DFT results

Na4Se3S (P3m1) was studied in r2SCAN shifted to the HSE06 gap, where its theoretical E_onset − Eg equals 0.02 eV, its direct absorption onset at α = 10 μm⁻¹ equals 3.13 eV, its α_dir(589 nm) equals 3.5 per μm and its ideal PCE at 0.5 μm absorber thickness (direct transitions only) equals 29.0 %.
Within r2SCAN, La2ZnGa3 (Fmmm) is found to have a net magnetic moment μ of 0.06 μB per atom.
YZrPt (Pnma) was studied in r2SCAN, where its C_abs/V of a small sphere in water (400–700 nm) equals 17 μm²/μm³ and its C_abs/V of a small sphere in water (700–1350 nm) equals 6.0 μm²/μm³.
K4GeO4 (P-1) was studied in r2SCAN, where its EFG Vzz (Ge) equals 1.67 ×10²¹ V/m², its EFG asymmetry parameter η at the Ge site equals 0.94, its absolute value of eQV_zz/h at the germanium nucleus equals 7.92 MHz and its highest pure quadrupole resonance frequency of germanium equals 1.22 MHz.
MgPd2CuGa2 (P-3m1) was studied in r2SCAN, where its EFG Vzz (Mg) equals -0.11 ×10²¹ V/m², its EFG asymmetry parameter η at the Mg site equals 0.00, its absolute value of eQV_zz/h at the magnesium nucleus equals 0.506 MHz, its highest pure quadrupole resonance frequency of magnesium equals 0.152 MHz, its EFG Vzz (Pd) equals 1.32 ×10²¹ V/m² and its EFG asymmetry parameter η at the Pd site equals 0.00.
Ag2MgSiS4 (I-4) was studied in r2SCAN, where its convex hull distance ΔE_hull equals 6 meV per atom, its cohesive energy equals 3.78 eV/atom and its mass per unit volume equals 3.80 g cm⁻³.
MgGa4 (I4/mmm) was studied in r2SCAN, where its resistivity × MFP, worst axis equals 20.7 ×10⁻¹⁶ Ω m².
Within r2SCAN+rVV10, Cs2Ga2TeS3 (Cm) is found to have a mean atomic volume of 32.9 Å3/atom.
Within GW (G₀W₀@r2SCAN), FeInGaF6 (C2) is found to have a theoretical bandgap of 4.36 eV.
Within r2SCAN+rVV10, Ca2YTe3 (Immm) is found to have a formation energy from the elements of -1.78 eV/atom.
Within r2SCAN, Na2AuZn3 (R-3m) is found to have an absolute value of eQV_zz/h at the zinc nucleus of 11.8 MHz and a highest pure quadrupole resonance frequency of zinc of 3.45 MHz.
Within r2SCAN, NbAgAu4 (P4/mmm) (remark: metallic, and in good metals electrons carry most of the heat) is found to have a B/G ratio of 5.01, a longitudinal acoustic velocity of 3.48 km s⁻¹, a shear wave velocity of 1.38 km s⁻¹, an average elastic wave velocity vm of 1.57 km s⁻¹, a Debye temp. of 180 K and a κ_min of 0.52 W/m·K.
FePt3O8 (P63mc) was studied in r2SCAN, where its N(EF) equals 0.18 per eV per atom.
Ca5MgIn6 (Immm) was studied in r2SCAN, where its orbital-resolved DOS at EF for Ca 3d (eV⁻¹ per Ca atom) equals 0.25, its orbital-resolved DOS at EF for In 5s (eV⁻¹ per In atom) equals 0.046 and its orbital-resolved DOS at EF for In 5p (eV⁻¹ per In atom) equals 0.35.
Within HSE06, CuRuO3 (Im-3) is found to have a theoretical Eg (one spin channel) of 2.69 eV.
Ru2ZnSi2 (P4/mbm) was studied in r2SCAN, where its ⟨ε2^inter⟩ (800–2500 nm) equals 19.
Cd2Cr2O7 (P-1) was studied in r2SCAN+U, where its convex hull distance ΔE_hull equals 35 meV per atom and its mass per unit volume equals 5.19 g cm⁻³.
Within r2SCAN, CaPd4SnP2 (P4/mmm) is found to have a 11 component of the elastic stiffness tensor in Voigt notation of 173 GPa, a 12 component of the elastic stiffness tensor in Voigt notation of 81.8 GPa, a 13 component of the elastic stiffness tensor in Voigt notation of 109 GPa, a 33 component of the elastic stiffness tensor in Voigt notation of 168 GPa, a 44 component of the elastic stiffness tensor in Voigt notation of 50.4 GPa and a 66 component of the elastic stiffness tensor in Voigt notation of 7.2 GPa.
Y6Pt5Au (Cmmm) was studied in r2SCAN, where its C_abs/V of a small sphere in water (400–700 nm) equals 28 μm²/μm³ and its C_abs/V of a small sphere in water (700–1350 nm) equals 9.2 μm²/μm³.
Within r2SCAN, La2RuZn (Amm2) is found to have a plasma frequency ωp of 3.23 eV, a root mean square (RMS) electron velocity on the Fermi surface of 3.67 ×10⁵ m/s, a ρλ of 18.0 ×10⁻¹⁶ Ω m², a min. plasma freq. of 2.47 eV, a largest intraband plasma frequency of 3.76 eV and a resistivity × MFP along the best axis of 14.1 ×10⁻¹⁶ Ω m².
C8H16N4O2 (P2_1/c) was studied in HSE06, where its theoretical bandgap equals 6.15 eV.
Y4SbSe3 (I4/mmm) was studied in r2SCAN+rVV10, where its EFG Vzz (Sb) equals 1.47 ×10²¹ V/m², its EFG asymmetry parameter η at the Sb site equals 0.00, its absolute value of eQV_zz/h at the antimony nucleus equals 19.4 MHz and its highest pure quadrupole resonance frequency of antimony equals 5.81 MHz.
Within r2SCAN, MnGaAl2 (I4/mmm) is found to have a net magnetic moment μ of 0.00 μB per atom.
Hf3Zr3CoGa2 (P-62m) was studied in r2SCAN, where its mean combined spin moment of each Zr atom and the polarization it induces equals 0.26 Bohr magnetons and its mean combined spin moment of each Co atom and the polarization it induces equals 0.13 Bohr magnetons.